Q: What does GGA-PBEsol give for PtPdNi2Ge4 in Pm (+1% biaxial strain in the (001) plane)?
A: The lattice parameter a is 5.572 Å, the unit cell dimension b is 3.568 Å, the lattice parameter c is 5.911 Å, the mass per unit volume is 10.03 g/cm³, the mean distance to the closest neighbouring atom is 2.400 Å and the shortest Ni nearest-neighbour distance is 2.375 Å.

Q: What does GGA-PBE give for Ru3Rh2NiAl6 in Immm?
A: The lattice parameter a is 4.213 Å, the unit cell dimension b is 5.972 Å, the lattice parameter c is 12.65 Å, the mass per unit volume is 7.616 g/cm³, the mean distance to the closest neighbouring atom is 2.568 Å and the shortest Rh nearest-neighbour distance is 2.579 Å.